First-principles data

harmonic transition-state theory on optB88-vdW//rev-vdW-DF2 run on the reaction CH2C(CH2)N* → CH2CN* + CH2* on Ni/Si-terminated NiSi(111) precovered with 13.0 Si per nm², 1.16 nm² cell (remark: the same calculation in rev-vdW-DF2 missed its lab check on clean surfaces' barriers; the surface itself rearranges) finished: log10 of the forward rate constant in s⁻¹ at 200 °C = -11.9, log10 of the forward rate constant in s⁻¹ at 300 °C = -7.5, log10 of the forward rate constant in s⁻¹ at 400 °C = -4.4, log10 of the site-normalized backward rate constant in s⁻¹ at unit coverages, 300 °C = -7.2
harmonic transition-state theory on r²SCAN+rVV10//rev-vdW-DF2 run on conversion of adsorbed MoO(NH2)Cl3 to adsorbed MoO(HCl)(NH)Cl2 on Mo/N-terminated β-Mo2N(001) (remark: the same calculation in rev-vdW-DF2 missed its lab check on barriers; only an estimate, as no saddle converged) finished: log10 of the forward rate constant in s⁻¹ at 200 °C = -1.6, log10 of the forward rate constant in s⁻¹ at 300 °C = 1.0, log10 of the forward rate constant in s⁻¹ at 400 °C = 2.9, 300 °C reverse rate constant, log10(k/s⁻¹) = 11.4
harmonic transition-state theory on rev-vdW-DF2 run on IrH(PF3)2* dissociation into IrH(PF3)* and PF3* on Ir(111) (remark: this method missed its lab check on barriers; the saddle has no imaginary mode on a rigid slab) finished: log10 of the forward rate constant in s⁻¹ at 200 °C = 8.1, log10 of the forward rate constant in s⁻¹ at 300 °C = 8.8, log10 of the forward rate constant in s⁻¹ at 400 °C = 9.3, log10 of the site-normalized backward rate constant in s⁻¹ at unit coverages, 300 °C = 8.2
harmonic transition-state theory on optB88-vdW//rev-vdW-DF2 run on reaction of adsorbed acac with adsorbed O to give adsorbed CH3C(O)CHC(CH2)O and OH on Mo(111), acac: acetylacetonate (remark: the same calculation in rev-vdW-DF2 missed its lab check on barriers) finished: log10 of the site-normalized forward rate constant in s⁻¹ at unit coverages, 200 °C = 4.9, log10 of the site-normalized forward rate constant in s⁻¹ at unit coverages, 300 °C = 6.2, log10 of the site-normalized forward rate constant in s⁻¹ at unit coverages, 400 °C = 7.1, log10 of the site-normalized backward rate constant in s⁻¹ at unit coverages, 300 °C = 7.8
harmonic transition-state theory on optB88-vdW//rev-vdW-DF2 run on reaction Al(EtCp)Cl* → Al(EtCp)* + Cl* on Al-terminated RuAl(100) (remark: the same calculation in rev-vdW-DF2 missed its lab check on barriers) finished: log10 of the forward rate constant in s⁻¹ at 200 °C = 9.0, log10 of the forward rate constant in s⁻¹ at 300 °C = 9.7, log10 of the forward rate constant in s⁻¹ at 400 °C = 10.1
harmonic transition-state theory on optB88-vdW//rev-vdW-DF2 run on reaction Ni(iPr-dad)* → Ni(CH3CH(CH2)NCHCHNCH(CH3)CH3)* + H* on Ni-terminated δ-Ni2Si(100) (axes b < a < c), iPr-dad: 1,4-diisopropyl-1,4-diazabutadiene (remark: the same calculation in rev-vdW-DF2 missed its lab check on barriers) finished: log10 of the forward rate constant in s⁻¹ at 200 °C = 1.0, log10 of the forward rate constant in s⁻¹ at 300 °C = 3.1, log10 of the forward rate constant in s⁻¹ at 400 °C = 4.5, log10 of the site-normalized backward rate constant in s⁻¹ at unit coverages, 300 °C = 9.5
harmonic transition-state theory on r²SCAN+rVV10//rev-vdW-DF2 run on step in which adsorbed CCH2OH and adsorbed O react to give adsorbed CCHOH and adsorbed OH on Ru(0001) (remark: the same calculation in rev-vdW-DF2 missed its lab check on barriers) finished: log10 of the site-normalized forward rate constant in s⁻¹ at unit coverages, 200 °C = -1.9, log10 of the site-normalized forward rate constant in s⁻¹ at unit coverages, 300 °C = 0.7, log10 of the site-normalized forward rate constant in s⁻¹ at unit coverages, 400 °C = 2.6, log10 of the site-normalized backward rate constant in s⁻¹ at unit coverages, 300 °C = 3.0
harmonic transition-state theory on RPBE//rev-vdW-DF2 run on SiClI* → SiI* + Cl* step on the Si-terminated RhSi(011) slab (MnP prototype, axes b < a < c) finished: log10 of the forward rate constant in s⁻¹ at 200 °C = 9.7, log10 of the forward rate constant in s⁻¹ at 300 °C = 10.2, log10 of the forward rate constant in s⁻¹ at 400 °C = 10.6, log10 of the site-normalized backward rate constant in s⁻¹ at unit coverages, 300 °C = 7.7
harmonic transition-state theory on r²SCAN+rVV10//rev-vdW-DF2 run on reaction Rh(cyclo[CH2CH2CHCHCH2CHCHCH])(acac)* → Rh(acac)* + cyclo[CH2CH2CHCHCH2CHCHCH]* on Rh(111), acac: acetylacetonate (remark: the same calculation in rev-vdW-DF2 missed its lab check on barriers; the path may rise further; only an estimate, as no saddle converged; the slab's lower magnetic state isn't used) finished: log10 of the forward rate constant in s⁻¹ at 200 °C = -4.8, log10 of the forward rate constant in s⁻¹ at 300 °C = -1.4, log10 of the forward rate constant in s⁻¹ at 400 °C = 1.1, log10 of the site-normalized backward rate constant in s⁻¹ at unit coverages, 300 °C = 1.6
harmonic transition-state theory on RPBE//rev-vdW-DF2 run on elementary step SiHCl2* → SiHCl* + Cl* at the Co/Si-terminated (110) surface of CoSi2 finished: log10 of the forward rate constant in s⁻¹ at 200 °C = 8.6, log10 of the forward rate constant in s⁻¹ at 300 °C = 9.3, log10 of the forward rate constant in s⁻¹ at 400 °C = 9.9, log10 of the site-normalized backward rate constant in s⁻¹ at unit coverages, 300 °C = 9.9
harmonic transition-state theory on optB88-vdW//rev-vdW-DF2 run on SiI3CH2CHCH2(ads) → CH2CHCH2(ads) + SiI3(ads) on IrSi(011) with Si termination, axes b < a < c (remark: the same calculation in rev-vdW-DF2 missed its lab check on barriers) finished: log10 of the forward rate constant in s⁻¹ at 200 °C = 6.2, log10 of the forward rate constant in s⁻¹ at 300 °C = 7.5, log10 of the forward rate constant in s⁻¹ at 400 °C = 8.5, log10 of the site-normalized backward rate constant in s⁻¹ at unit coverages, 300 °C = -5.4, log10 of the fraction of gas-phase collisions with the surface that lead to reaction at 300 °C = -0.3
harmonic transition-state theory on rev-vdW-DF2 run on the reaction Ta(HI)(NH)* → Ta(NH)* + HI* on N-terminated ε-TaN(10-11) (remark: this method missed its lab check on barriers) finished: log10 of the forward rate constant in s⁻¹ at 200 °C = 5.4, log10 of the forward rate constant in s⁻¹ at 300 °C = 6.8, log10 of the forward rate constant in s⁻¹ at 400 °C = 7.8, log10 of the site-normalized backward rate constant in s⁻¹ at unit coverages, 300 °C = 4.8
harmonic transition-state theory on RPBE//rev-vdW-DF2 run on elementary step Al(CH3)2Cl* + TaBr5* → Al(CH3)2BrCl* + TaBr4* on Al-terminated Al3Ta(110) (remark: further bonds break past the saddle) finished: log10 of the site-normalized forward rate constant in s⁻¹ at unit coverages, 200 °C = 0.8, log10 of the site-normalized forward rate constant in s⁻¹ at unit coverages, 300 °C = 2.8, log10 of the site-normalized forward rate constant in s⁻¹ at unit coverages, 400 °C = 4.2, log10 of the site-normalized backward rate constant in s⁻¹ at unit coverages, 300 °C = -7.6
harmonic transition-state theory on rev-vdW-DF2 run on TiBr3* decomposition to TiBr2* + Br* on the Si termination of C49-TiSi2(021) in the a < c < b cell setting (remark: this method missed its lab check on barriers; the surface itself rearranges) finished: log10 of the forward rate constant in s⁻¹ at 200 °C = 7.9, log10 of the forward rate constant in s⁻¹ at 300 °C = 8.8, log10 of the forward rate constant in s⁻¹ at 400 °C = 9.4
harmonic transition-state theory on rev-vdW-DF2 run on NH2* → NH* + H* on the Si-terminated (10-11) surface of hexagonal MoSi2 (remark: this method missed its lab check on barriers) finished: log10 of the forward rate constant in s⁻¹ at 200 °C = 1.0, log10 of the forward rate constant in s⁻¹ at 300 °C = 3.2, log10 of the forward rate constant in s⁻¹ at 400 °C = 4.7, log10 of the site-normalized backward rate constant in s⁻¹ at unit coverages, 300 °C = 3.3
harmonic transition-state theory on RPBE//rev-vdW-DF2 run on reaction CuI* + Si* → Cu* + SiI* on Cu(111) (remark: only an estimate, as no saddle converged) finished: log10 of the site-normalized forward rate constant in s⁻¹ at unit coverages, 200 °C = 13.0, log10 of the site-normalized forward rate constant in s⁻¹ at unit coverages, 300 °C = 13.1, log10 of the site-normalized forward rate constant in s⁻¹ at unit coverages, 400 °C = 13.1, log10 of the site-normalized backward rate constant in s⁻¹ at unit coverages, 300 °C = 12.8